OsCo3V4 [No. 229] | LDA | magnetocrystalline anisotropy K per atom (K > 0 for an easy axis): 0.000 meV atom⁻¹ | uniaxial magnetocrystalline anisotropy constant K_u (positive for easy axis): 0.000 MJ/m³ | M_orb for the most magnetic atomic species: 0.042 Bohr magnetons | excess enthalpy over a mechanical mixture of Pm-3m VCo and Pm-3m VOs: -12.44 meV atom⁻¹ | Poisson's ratio (Hill): 0.377 | aggregate compressional wave velocity V_P: 5.962 km/s
Sn2Si6C7Ge [R3m], neutral Ge-on-C antisite (site 7 of 7), 48-atom cell | vdW-DF2 | near-Fermi-level density of states (DOS, window half-width ≈ 0.4 eV): 0.098 states/eV per atom
TaAl [I41/amd], (101) surface, 10.7 Å film | optB88-vdW (remark: doubtful: it includes the strain energy of another functional's geometry) | γ_surf: 2.06 J/m²
Zn3Cu2Au4(010) slab [No. 12], 7.6 Å slab | HSE06 | electron work function: 4.46 eV
SrAsH [P21/m], (110) surface, 15.8 Å film | r2SCAN+D3(BJ)+SOC (remark: doubtful: it includes the strain energy of another functional's geometry) | γ_surf: 0.49 J/m²
SrSeO3 [No. 62], antimony atom occupying a selenium lattice site (Sb(Se)), 12.5% Sb doping | PBEsol | calculated width of the largest electronic gap close to E_F: 2.535 eV | calculated energy of the lowest unoccupied state relative to the highest occupied state: 0.000 eV
CsRb2Mg12As9 [Cmmm] | r2SCAN | formation energy: -0.82 eV/atom
Cu2LiKCl4(010) slab [No. 23], 11.0 Å slab | PBEsol | electron affinity (EA): 3.00 eV
Hf2ZrC2N [Cm] | PBEsol | near-Fermi-level density of states (DOS, window half-width ≈ 0.4 eV): 0.177 states/eV per atom | excess enthalpy over a mechanical mixture of P-3m1 Zr3C2N and P-3m1 Hf3C2N: 3.238 meV atom⁻¹
ZnAg2La5 [No. 140], neutral missing silver atom (v(Ag)), 32-atom cell, μ_i = μ_i(pure element) | MACE-MPA-0 (machine-learned potential) | E_form: 0.85 eV
BiSF [No. 186], neutral sulfur interstitial (S(i)), 24-atom cell, μ_i = μ_i(pure element) | r2SCAN (remark: doubtful: the cells may differ in a second way, such as a distortion that only some of them made, so their differences needn't come from the stated change) | E_form: 0.80 eV
Cr3V [No. 63], neutral missing chromium atom (Va(Cr)) (next to 4 Cr and 4 V), 32-site supercell, μ_V at the V-rich limit | PBEsol | E_form: 3.07 eV
RhLa3O7 [No. 63] | PBEsol | near-Fermi-level density of states (DOS, window half-width ≈ 0.4 eV): 0.409 states/eV per atom | G_VRH: 57.52 GPa | Young's modulus (Voigt–Reuss–Hill average): 149.2 GPa | highest Gamma-point phonon wavenumber of the calculated cell: 587.8 cm-1 | largest on-site spin moment: 0.882 Bohr magnetons | Poisson's ratio (Hill): 0.297
Sr3Ag2 [R-3], neutral Ag-on-Sr antisite (4-fold site), 30-atom cell | HSE06 | near-Fermi-level density of states (DOS, window half-width ≈ 0.4 eV): 0.584 states/eV per atom
PbPd2Sc2 [No. 127], indium atom occupying a lead lattice site (In(Pb)), 1 out of 6 | HSE06 | near-Fermi-level density of states (DOS, window half-width ≈ 0.4 eV): 0.433 states/eV per atom
NiPtCo4Fe4(010) slab [No. 38], 3.6 Å slab | PBEsol+DMFT | largest screened d-shell local moment in the paramagnetic phase: 2.685 Bohr magnetons | largest instantaneous d-electron local moment: 2.853 Bohr magnetons